Q: What does r2SCAN give for rhombohedral SrFe12B6 in R-3m?
A: The electrons per atom (filled shells, Fe 3d) is 6.7, the band centre from the Fermi level (filled shells, Fe 3d) is -2.88 eV, the electrons per atom (filled shells, B 2p) is 2.8 and the band centre from the Fermi level (filled shells, B 2p) is -4.07 eV.

Task: estimate the r²SCAN+rVV10 result for In4SnSe7 in Pc.
Answer: electrons per atom (filled shells, Se 4p) 4.5 and band centre from the valence band top (filled shells, Se 4p) -2.08 eV

Task: estimate the r²SCAN+U result for monoclinic CoScF5 in C2/c.
Answer: electrons per atom (filled shells, Co 3d) 7.1, band centre from the valence band top (filled shells, Co 3d) -2.17 eV, electrons per atom (filled shells, Sc 3d) 1.0, band centre from the valence band top (filled shells, Sc 3d) -4.44 eV, electrons per atom (filled shells, F 2p) 5.6 and band centre from the valence band top (filled shells, F 2p) -3.69 eV

Q: What does r2SCAN give for tetragonal Na5LuW4O16 in I41/a?
A: The electrons per atom (filled shells, Lu 5d) is 1.1, the band centre from the valence band top (filled shells, Lu 5d) is -2.98 eV, the electrons per atom (filled shells, Lu 4f) is 14, the band centre from the valence band top (filled shells, Lu 4f) is -1.51 eV, the electrons per atom (filled shells, W 5d) is 3.2 and the band centre from the valence band top (filled shells, W 5d) is -3.56 eV.

Q: What does r2SCAN give for orthorhombic La2Pd3Al9 in Cmcm?
A: The electrons per atom (filled shells, Al 3p) is 2.0 and the band centre from the Fermi level (filled shells, Al 3p) is -3.87 eV.

Q: What does r2SCAN give for tetragonal La2Zn4Ga3Ge in P-4m2?
A: The electrons per atom (filled shells, Ga 4s) is 1.4, the band centre from the Fermi level (filled shells, Ga 4s) is -6.49 eV, the electrons per atom (filled shells, Ga 4p) is 2.8, the band centre from the Fermi level (filled shells, Ga 4p) is -2.62 eV, the electrons per atom (filled shells, Ge 4s) is 1.5 and the band centre from the Fermi level (filled shells, Ge 4s) is -8.58 eV.

Task: estimate the r2SCAN result for monoclinic Sc3Co2Ge4 in C2/m.
Answer: electrons per atom (filled shells, Ge 4p) 3.1 and band centre from the Fermi level (filled shells, Ge 4p) -3.39 eV

Task: estimate the r²SCAN+rVV10 result for rhombohedral Tl3AsPo3 in R3m.
Answer: electrons per atom (filled shells, Tl 6s) 1.9, band centre from the Fermi level (filled shells, Tl 6s) -5.45 eV, electrons per atom (filled shells, Tl 6p) 1.2, electrons per atom (filled shells, As 4s) 1.8, band centre from the Fermi level (filled shells, As 4s) -11.06 eV and electrons per atom (filled shells, As 4p) 3.2